Computed values

Calculations on IrNi$_{3}$Si$_{4}$ (R3) with LDA (remark: doubtful: it includes the strain energy of another functional's geometry) yield a ΔE$_{f}$ of -0.5 eV per atom.
Calculations on In3PSb2 (P3m1) with AM05 (remark: doubtful: it includes the strain energy of another functional's geometry) yield a ΔE$_{f}$ of -0.1 eV per atom.
Calculations on Ga3B3N5Sb (P3m1) with LDA (remark: doubtful: it includes the strain energy of another functional's geometry) yield a ΔE$_{f}$ of 0.3 eV per atom.
With PBE, we obtain for FeGa$_{8}$Lu$_{2}$ (P4/mmm) a ΔE$_{f}$ of -0.4 eV per atom.
With LDA, we obtain for GaHfZr (Ima2) a ΔE$_{f}$ of -0.5 eV per atom.
Calculations on C$_{3}$Ge$_{2}$NbSi$_{4}$ (P3m1) with LDA (remark: doubtful: it includes the strain energy of another functional's geometry) yield a ΔE$_{f}$ of 0.1 eV per atom.
Calculations on AgLaNb$_{2}$O$_{7}$ (I$\bar{4}$m2) with PBEsol yield a ΔE$_{f}$ of -2.6 eV per atom.
With PET-OMAD-S (machine-learned potential), we obtain for BiGe$_{2}$Sb$_{3}$Te$_{8}$ (Pm) a ΔE$_{f}$ of 0.0 eV per atom.
With PBEsol, we obtain for BaTl$_{2}$ (P6/mmm) (remark: doubtful: it relaxed to a cell whose proportions differ from the given one's by over 8%) a ΔE$_{f}$ of -0.4 eV per atom.
Calculations on NiAs-type ScTe with SCAN (remark: doubtful: it includes the strain energy of another functional's geometry) yield a ΔE$_{f}$ of -1.3 eV per atom.
With revTPSS, we obtain for Cd$_{2}$MgO$_{4}$Zn (Pm) (remark: doubtful: it includes the strain energy of another functional's geometry) a ΔE$_{f}$ of -1.5 eV per atom.
With r2SCAN, we obtain for GaAlNSb (P3m1) (remark: doubtful: it includes the strain energy of another functional's geometry) a ΔE$_{f}$ of -0.1 eV per atom.